First-principles data

In$_2$AlPAs$_2$ (No. 156)
functional: PBEsol
volume: 25.4 Å³/atom

ScInO$_3$ (No. 161), under 12 GPa pressure
functional: PBEsol
volume: 11.5 Å³/atom

ordered Sn$_{0.5}$Si$_{0.5}$O$_2$ (No. 3)
functional: rigid-ion Morse (force field)
volume: 14.8 Å³/atom

ordered ZnS$_{0.5}$Se$_{0.25}$Te$_{0.25}$ (No. 1), P1-ordered, unlike-pair fraction 58%
functional: PBE
volume: 23.2 Å³/atom